First-principles data

additional N atom in a-Ta50C25N25, one amorphous cell, energetically most favourable site, Ta 2.10 Å, Ta 2.14 Å, Ta 2.15 Å, Ta 2.19 Å, Ta 2.25 Å nearby, zero-point energy excluded by DFT-r2SCAN (remark: not checked against measurements; a learned potential made the glass) → solution energy Es per dissolved atom at the energetically preferred site, from N2 gas -1.88 eV